DFT (PBEsol) run on TiRu3C2N2 (space group I4/mmm) finished: electronic DOS in a window of about ±0.2 eV centered on the Fermi energy = 0.948 states/eV per atom
optB86b-vdW run on BaAg2Ge2 (space group I4/mmm) finished: electronic DOS in a window of about ±0.2 eV centered on the Fermi energy = 0.374 states/eV per atom
WC run on Ti3Ir2NiZn3 (space group P-62m) (remark: doubtful: the average over energy may be far from the value at the Fermi level itself, and can even change the other way) finished: electronic DOS in a window of about ±0.2 eV centered on the Fermi energy = 0.764 states/eV per atom
GAM run on NbIrZn (space group P-6m2) finished: electronic DOS in a window of about ±0.2 eV centered on the Fermi energy = 0.735 states/eV per atom, ⟨v_F⟩ = 4.295 10⁵ m/s, directionally averaged bare plasma frequency = 5.316 eV, ħω_p,ab = 4.999 eV, intraband plasma frequency ω_p (E ∥ c) = 5.899 eV, direction-averaged ρλ = 9.102 10⁻¹⁶ Ω m²
LAK run on Ge3C (space group R-3m) finished: electronic DOS in a window of about ±0.2 eV centered on the Fermi energy = 0.046 states/eV per atom
DFT (LDA) run on BaGa4 (space group I4/mmm) finished: electronic DOS in a window of about ±0.2 eV centered on the Fermi energy = 0.264 states/eV per atom
r²SCAN+D3(BJ) run on NbSnS2Se2 (space group P-6m2), at 1.5 GPa finished: electronic DOS in a window of about ±0.2 eV centered on the Fermi energy = 0.581 states/eV per atom
DFT (r2SCAN) run on La4SnSe3 (space group I4/mmm), +0.8% uniaxial strain along [100] finished: electronic DOS in a window of about ±0.2 eV centered on the Fermi energy = 0.441 states/eV per atom, strain energy = 0.898 meV/atom, axial stress under uniaxial loading (tensile positive) = 1.140 GPa
DFT (PBEsol) run on GePb5C2 (space group Pmm2) (remark: doubtful) finished: electronic DOS in a window of about ±0.2 eV centered on the Fermi energy = 0.330 states/eV per atom
r²SCAN+D3(BJ) run on ScZrCuZn (space group P4mm), on the lattice of ScZrAuZn finished: electronic DOS in a window of about ±0.2 eV centered on the Fermi energy = 1.146 states/eV per atom, ⟨v_F⟩ = 2.035 10⁵ m/s
DFT (PBEsol) run on TiV2CN2 (space group P-3m1) finished: electronic DOS in a window of about ±0.2 eV centered on the Fermi energy = 0.602 states/eV per atom, G_H = 206.1 GPa, modulus of elasticity (Hill average) = 509.0 GPa, elastic stiffness constant C11 = 579.7 GPa, elastic stiffness constant C12 = 166.8 GPa, elastic stiffness constant C13 = 209.0 GPa
LDA+SOC run on CuAl7 (space group P4/mmm) (remark: doubtful) finished: electronic DOS in a window of about ±0.2 eV centered on the Fermi energy = 0.361 states/eV per atom
hybrid DFT (HSE06) run on WRuAg2 (space group I-4m2) finished: electronic DOS in a window of about ±0.2 eV centered on the Fermi energy = 0.394 states/eV per atom, ⟨v_F⟩ = 3.512 10⁵ m/s
DFT (PBEsol) run on B3N2As (space group P3m1), at 6 GPa finished: electronic DOS in a window of about ±0.2 eV centered on the Fermi energy = 0.106 states/eV per atom, directionally averaged bare plasma frequency = 4.824 eV, ħω_p,ab = 5.205 eV, intraband plasma frequency ω_p (E ∥ c) = 3.956 eV, direction-averaged ρλ = 17.73 10⁻¹⁶ Ω m², bulk resistivity × MFP, basal plane = 15.81 10⁻¹⁶ Ω m²
LAK run on ScHfP2 (space group R-3m) finished: electronic DOS in a window of about ±0.2 eV centered on the Fermi energy = 0.333 states/eV per atom, ⟨v_F⟩ = 7.221 10⁵ m/s
DFT (r2SCAN) run on Ag2CdPbSe2Te2 (space group Fmm2) finished: electronic DOS in a window of about ±0.2 eV centered on the Fermi energy = 0.252 states/eV per atom